Task: estimate the DD-PBE0 on HSE06 geometries result for a P-for-N substitution paired with a P-for-N substitution in wurtzite GaN (q = +1, S = 1/2, approximate Cs symmetry) (remark: this charge is never the stable one).
Answer: net spin on all the Ga atoms 0.17 electrons, net spin on all the N atoms 0.28 electrons and net spin on all the P atoms 0.55 electrons

Task: estimate the HSE06 result for a S-for-P substitution paired with a Ga vacancy in cubic GaP (charge q = 0, electron spin 1, symmetry ≈ C_3v).
Answer: net spin on all the Ga atoms 0.16 electrons, net spin on all the P atoms 1.83 electrons and net spin on all the S atoms 0.01 electrons